Simulation summary

ωB97X-D3(BJ) predicts that the gas-phase reaction MoOCl4 + cyclo[OSiH2OSiH2OSiH2OSiH2] → MoO(OSiH2OSiH2OSiH2OSiH2Cl)Cl3 (second reactant: a molecular model of a siloxane ring of four Si; surface modeled: silica) (remark: the new group bends back onto the metal, which a surface may not allow) has a reaction entropy at 298 K and 1 bar of -190.3 J/(mol K) and a zero-point contribution to the reaction enthalpy of 5.3 kJ/mol.

ωB97X-D3(BJ) gives the bimolecular gas-phase exchange In(CH3)3 + Al(C2H5)3 → In(C2H5)(CH3)2 + Al(C2H5)2(CH3) a reaction entropy at 298 K and 1 bar of 13.2 J/(mol K) and a zero-point contribution to the reaction enthalpy of 0.3 kJ/mol.

ωB97X-D3(BJ) gives the gas-phase addition reaction of MoO2F2 with H2 giving MoH(O)(OH)F2 a reaction entropy at 298 K and 1 bar of -104.2 J/(mol K) and a zero-point contribution to the reaction enthalpy of 21.7 kJ/mol.

ωB97X-D3(BJ) predicts that the gas-phase protolysis Pt(MeCp)(CH3)3 + CH3OH → Pt(CH3O)(CH3)3 + MeCpH (MeCpH: 1-methylcyclopentadiene) has a reaction entropy at 298 K and 1 bar of 27.6 J/(mol K) and a zero-point contribution to the reaction enthalpy of -2.5 kJ/mol.

ωB97X-D3(BJ) predicts that the gas-phase protolysis Rh(C2H4)2(acac) + HCl → Rh(C2H4)2Cl + Hacac (Hacac: acetylacetone (enol), acac: acetylacetonate) has a reaction entropy at 298 K and 1 bar of 56.1 J/(mol K) and a zero-point contribution to the reaction enthalpy of 9.2 kJ/mol.

ωB97X-D3(BJ) gives the gas-phase reaction Hf(CH3)2Cp2 + Si(O)(OSiH3)2 → Hf(OSi(OSiH3)2(cyclo[CHCHCHCHCH]))(CH3)2Cp (second reactant: a molecular model of a silanone, which is an Si=O; surface modeled: silica) a reaction entropy at 298 K and 1 bar of -169.5 J/(mol K) and a zero-point contribution to the reaction enthalpy of -1.9 kJ/mol.

ωB97X-D3(BJ) gives the gas-phase reaction Hf(MeCp)2(CH3)2 + HOSiH2OSiH2OH → Hf(OSiH2OSiH2OH)(MeCp)(CH3)2 + MeCpH (second reactant: a molecular model of a pair of neighbouring silanols; surface modeled: silica; MeCpH: 1-methylcyclopentadiene) (remark: the new group bends back onto the metal, which a surface may not allow) a reaction entropy at 298 K and 1 bar of 5.4 J/(mol K) and a zero-point contribution to the reaction enthalpy of -4.7 kJ/mol.

ωB97X-D3(BJ) predicts that the gas-phase oxidative addition RhCp + H2 → RhH2Cp has a reaction entropy at 298 K and 1 bar of -119.5 J/(mol K) and a zero-point contribution to the reaction enthalpy of 17.4 kJ/mol.

ωB97X-D3(BJ) predicts that the gas-phase abstraction Pt(MeCp)(CH3)3 + CH3 → Pt(MeCp)(CH2)(CH3)2 + CH4 has a reaction entropy at 298 K and 1 bar of -4.2 J/(mol K) and a zero-point contribution to the reaction enthalpy of 3.1 kJ/mol.

ωB97X-D3(BJ) predicts that the gas-phase oxidative addition Co(CH2CHCH2)(CO)2 + SiH4 → CoH(CH2CHCH2)(SiH3)(CO)2 (remark: the bond is only partly broken in the product) has a reaction entropy at 298 K and 1 bar of -147.3 J/(mol K) and a zero-point contribution to the reaction enthalpy of 11.0 kJ/mol.

ωB97X-D3(BJ) predicts that the gas-phase reaction H2O + SiF(OSiH3)3 → HF + Si(OH)(OSiH3)3 (second reactant: a molecular model of a fluoride; surface modeled: silica) has a reaction entropy at 298 K and 1 bar of 8.9 J/(mol K) and a zero-point contribution to the reaction enthalpy of -2.5 kJ/mol.

ωB97X-D3(BJ) gives the gas-phase reaction MoCl4 + N2H4 → Mo(NH2NH)Cl3 + HCl a reaction entropy at 298 K and 1 bar of -6.4 J/(mol K) and a zero-point contribution to the reaction enthalpy of -11.1 kJ/mol.

ωB97X-D3(BJ) gives the gas-phase conversion of BCl3 to BCl2SiHCl2 via silylation by SiH2Cl2 with release of HCl a reaction entropy at 298 K and 1 bar of 6.4 J/(mol K) and a zero-point contribution to the reaction enthalpy of -5.5 kJ/mol.

ωB97X-D3(BJ) gives the gas-phase reaction MoOCl4 + cyclo[OSiH2OSiH2] → MoO(OSiH2OSiH2Cl)Cl3 (second reactant: a molecular model of a siloxane ring of two Si; surface modeled: silica) (remark: the new group bends back onto the metal, which a surface may not allow) a reaction entropy at 298 K and 1 bar of -149.8 J/(mol K) and a zero-point contribution to the reaction enthalpy of 4.7 kJ/mol.

ωB97X-D3(BJ) predicts that the gas-phase protolysis ScCp3 + HI → ScCp2I + CpH has a reaction entropy at 298 K and 1 bar of 54.4 J/(mol K) and a zero-point contribution to the reaction enthalpy of 10.2 kJ/mol.

ωB97X-D3(BJ) gives the bimolecular gas-phase exchange MoO2Cl2 + Al(C2H5)3 → MoO2(C2H5)Cl + Al(C2H5)2Cl a reaction entropy at 298 K and 1 bar of 12.6 J/(mol K) and a zero-point contribution to the reaction enthalpy of 1.7 kJ/mol.

ωB97X-D3(BJ) gives the bimolecular gas-phase exchange TaI5 + BH3 → TaHI4 + BH2I a reaction entropy at 298 K and 1 bar of 30.1 J/(mol K) and a zero-point contribution to the reaction enthalpy of 3.1 kJ/mol.

ωB97X-D3(BJ) predicts that the bimolecular gas-phase exchange PtCl2(CO)2 + SiH(CH3)3 → PtHCl(CO)2 + SiCl(CH3)3 has a reaction entropy at 298 K and 1 bar of 12.6 J/(mol K) and a zero-point contribution to the reaction enthalpy of 0.4 kJ/mol.

ωB97X-D3(BJ) predicts that the gas-phase oxidative addition Co(CO)3 + Si2H6 → Co(SiH3)2(CO)3 (remark: the bond is only partly broken in the product) has a reaction entropy at 298 K and 1 bar of -162.9 J/(mol K) and a zero-point contribution to the reaction enthalpy of 10.0 kJ/mol.

ωB97X-D3(BJ) gives the gas-phase protolysis Ir(EtCp)(chd) + HI → Ir(chd)I + EtCpH (EtCpH: 1-ethylcyclopentadiene, chd: 1,3-cyclohexadiene) a reaction entropy at 298 K and 1 bar of 53.8 J/(mol K) and a zero-point contribution to the reaction enthalpy of 9.7 kJ/mol.

ωB97X-D3(BJ) predicts that the gas-phase reaction Hf(CH3O)3Cp + cyclo[OSiH2OSiH2] → Hf(OSiH2OSiH2(cyclo[CHCHCHCHCH]))(CH3O)3 (second reactant: a molecular model of a siloxane ring of two Si; surface modeled: silica) has a reaction entropy at 298 K and 1 bar of -152.7 J/(mol K) and a zero-point contribution to the reaction enthalpy of 1.5 kJ/mol.

ωB97X-D3(BJ) gives the vapor-phase abstraction reaction of SiH(CH3)3 with hydrogen atoms producing Si(CH3)3 and H2 a reaction entropy at 298 K and 1 bar of 21.8 J/(mol K) and a zero-point contribution to the reaction enthalpy of 2.1 kJ/mol.

ωB97X-D3(BJ) predicts that the gas-phase oxidative insertion of Rh(Me-amd)(CO) into NH3 to form RhH(Me-amd)(NH2)(CO) (Me-amd: N,N'-dimethylacetamidinate) (remark: a species has a lower, rearranged form) has a reaction entropy at 298 K and 1 bar of -149.5 J/(mol K) and a zero-point contribution to the reaction enthalpy of 0.8 kJ/mol.

ωB97X-D3(BJ) gives the gas-phase reaction Mo(CO)5 + SiF(OH)(OSiH3)2 → MoH(OSiF(OSiH3)2)(CO)5 (second reactant: a molecular model of a silanol beside a fluoride; surface modeled: silica) (remark: the product's new H bridges the metal and a ligand's carbon) a reaction entropy at 298 K and 1 bar of -189.1 J/(mol K) and a zero-point contribution to the reaction enthalpy of -3.0 kJ/mol.